Computed values

thermal ALD of Mo on Mo(111) from Mo((CH3)3CN)2(N(CH3)2)2, then O3, then H2, doses: 10 Pa for 2 s then 100 Pa for 10 s then 100 Pa for 10 s, with 5 s purges
functional: a mean-field microkinetic model on optB88-vdW//rev-vdW-DF2 (worse than guessing on published processes)
remark: this model missed its lab check; the model has no sink for the precursor's carbon, so any that stays limits growth; saturation is unsure, as dense layers rebuild the surface
bottom of the ALD process temperature window, scan of 50–400 °C: 375 °C

amorphous SiO2 with 4.1 OH per nm², reaction O-H* + MoO2Cl2 → O-MoO2Cl* + HCl at a full inhibitor layer of butanoic acid (bound by nPrCOOH + OH* → C4H7O2* + H2O; 3.4 per nm²), 1.45 nm² cell, gas at 10 Pa
functional: transition-state theory on r²SCAN+rVV10
remark: not checked against measurements; an unconfirmed saddle; one patch of a glass that a learned potential made; the separated products may be too high; the slab has a lower form; with estimated vibrations
log10(r_net / s⁻¹) per site at 250 °C, competing reactions neglected: -8.4
log10(r_net / s⁻¹) per site at 400 °C, competing reactions neglected: -6.7
log10(r_net / s⁻¹) per site at 550 °C, competing reactions neglected: -5.6

monoclinic HfO₂ (P2₁/c, #14), Zr_Hf, charge -1, spin 1/2, about C1 symmetry, nucleus: Hf with 7 O at 2.03 to 2.24 Å, 3.34 Å from the atom with the most spin
functional: DD-PBE0 on HSE06 geometries
remark: hardly checked against measurements for such a metal; the orbital term is left out, and may be large; the isotropic part lacks core polarization
isotropic hyperfine coupling constant of ¹⁷⁷Hf: -7.82 MHz
axial hyperfine constant b of hafnium-177 with A∥ = a + 2b: 1.39 MHz

monoclinic P21/c Hf₀.₅Zr₀.₅O₂ co-doped with Sc (3.12%) and Ta (3.12%) on the cation sublattice, stress-free, one quasi-random Hf15Zr15ScTaO64 cell
functional: r2SCAN
remark: not checked against measurements
short lattice constant of the pseudocubic cell: 5.127 Å
intermediate pseudocubic lattice parameter: 5.196 Å
largest pseudocubic lattice parameter: 5.306 Å

OH-terminated amorphous InGaZnO₄ (6.9 OH nm⁻²), Al atom (bonded to 3 C, and to O of the surface) of intact adsorbed AlEt3, coverage 0.86 per nm²
functional: HSE06 ΔSCF on r²SCAN+rVV10 geometries
remark: its lab check passed, but had no case like this; one small patch, and a learned potential made the glass; the surface is metastable, as it has a lower form; its calibration, in a metal, may not carry over; at best metastable, as a reacted form is lower
EB(Al 2p3/2) (adsorbate-free surface E_vac = 0, calibrated to one experimental line): 76.73 eV

Gd-substituted wurtzite GaN (50% cation-site substitution), stress-free, one quasi-random Ga24Gd24N48 cell, single domain
functional: PBEsol
remark: the same calculation in r2SCAN+rVV10 missed its lab check; uncertain, as one strain is very soft
piezoelectric coefficient d33: 34.3 pm/V
piezoelectric coefficient d31: -15.2 pm/V
piezoelectric coefficient d15: -3.5 pm/V

trigonal Ta₂N (P3̄1m, #162), migration of the Ti interstitial
functional: r2SCAN
Q_Bader(Ti), lowest-energy state: 0.69 e
local magnetic moment on Ti in the most stable configuration: 0.0 μB
relaxation volume Ω_rel of the lowest-energy state: 21.1 Å^3
nearest titanium-nitrogen separation in the lowest-energy state: 1.98 Å
nearest titanium-tantalum separation in the lowest-energy state: 2.16 Å

reaction BF* + H* → HF* + B* on Ir(111)
functional: harmonic transition-state theory on rev-vdW-DF2
remark: this method missed its lab check on barriers; the saddle is only one stage's, and another may be higher; DFT didn't follow the whole path
log10 of the forward rate coefficient in s⁻¹ per surface site at 200 °C, for unit coverages of the reactants: -11.0
log10 of the forward rate coefficient in s⁻¹ per surface site at 300 °C, for unit coverages of the reactants: -6.8
log10 of the forward rate coefficient in s⁻¹ per surface site at 400 °C, for unit coverages of the reactants: -3.8
log10 of the backward rate constant in site⁻¹ s⁻¹ at 300 °C and unit coverages: 11.4

hydrogen-terminated Ge(001)-2×1 surface, reaction H* + H* → H2(g) (recombinative desorption) with one atom from each of two neighbouring top atoms that aren't dimerised (GeH-H and GeH-H), 2.56 nm² cell
functional: r²SCAN+rVV10
d(H–H) at the TS (bond formed): 0.76 Å
TS bond length of the shorter of the two Ge–H bonds that are cleaved: 2.59 Å
transition-state interatomic distance of the Ge–H bond broken in the reaction, larger of two values: 2.59 Å
lower bound on the TS imaginary frequency: 321 1/cm

4H-SiC, V_C–F_C center, 4H polytype, charge +2, spin 1/2, on the quasi-cubic site of C and the quasi-cubic site of C, about C1 symmetry, nucleus: Si with 3 C at 1.86 to 1.91 Å and 1 Si at 2.60 Å, 3.2 Å from the atom with the most spin
functional: PBEsol on HSE06 geometries
Voronoi atomic spin population ρ: 0.165 electrons

Zr_Hf at the head-to-tail 90° (011) DW in o-Hf₀.₅Zr₀.₅O₂ (Pca21), a twin that exchanges b and c, by the operation (a,c,b), cations ordered in planes that alternate along a, charge 0, defect at (0, 0, 0) of the non-polar parent's cell, one defect per 75 Å² of wall
functional: LDA on r²SCAN+rVV10 geometries
remark: not checked against measurements
Eb to the domain wall (positive if attractive): 0.003 eV
magnitude of the defect energy difference between the two domains: 0.000 eV

Ti(NMe2)4 adsorbed on hydroxylated hexagonal La2O3(0001), with 10.0 OH per nm², coverage 0.83 per nm², intact
functional: r²SCAN+rVV10
remark: one of several forms of this termination; the surface is metastable, as it has a lower form
distortion energy of the surface on adsorption: 0.42 eV
deformation energy of the adsorbate: 0.98 eV
interaction energy of adsorbate and substrate frozen in their adsorbed geometries: -2.64 eV
Ec^nl contribution to E_ads: -0.82 eV

Cu (Fm-3m), solute Al on the (111) surface, unreconstructed, with the A step (close-packed, with a square microfacet), on the vicinal (557) surface with terraces 12.4 Å wide, one Al per 7.6 Å of step
functional: r²SCAN+rVV10 on rescaled PBEsol geometries
remark: not checked against measurements
energy gain on moving from the preferred terrace site to the preferred step site (positive if more stable at the step): -0.09 eV
change in step formation energy per unit length when Al moves from a terrace site to a step site: 12 meV/Å
base-10 logarithm of the occupation of the most favourable step site relative to the most favourable terrace site (dilute Boltzmann approximation, 25 °C): -1.6
base-10 logarithm of the occupation of the most favourable step site relative to the most favourable terrace site (dilute Boltzmann approximation, 200 °C): -1.0
base-10 logarithm of the occupation of the most favourable step site relative to the most favourable terrace site (dilute Boltzmann approximation, 400 °C): -0.7

wurtzite GaN with Y on 33.3% of the cation sites, (0001) film at 0% biaxial strain, one quasi-random Ga32Y16N48 cell, single domain
functional: r²SCAN+rVV10
remark: not checked against measurements
piezoelectric coefficient e33: 1.88 C/m2
piezoelectric coefficient e31: -0.71 C/m2
piezoelectric coefficient e15: -0.39 C/m2
effective piezoelectric stress coefficient e31,f of a clamped film: -1.74 C/m2

the gas-phase dissociative electron attachment e⁻ + IrO(OH)2 → IrO(OH) + OH⁻
functional: ωB97M-V//ωB97X-D3(BJ)
remark: not checked against measurements
minimum energy thermochemically required for the reaction at 0 K: 1.25 eV

the gas-phase reaction Ga(NEt2)3 + HF → GaF(NEt2)2 + HNEt2
functional: transition-state theory on ωB97M(2)//PBE0-D3(BJ)
remark: not checked against measurements; the reactants first form a complex; the barrier from the reactants' complex may be much higher
log10 of the effective first-order rate constant in s⁻¹ for 100 Pa of coreactant at 300 °C: 6.4
log10 of the effective first-order rate constant in s⁻¹ for 100 Pa of coreactant at 400 °C: 5.8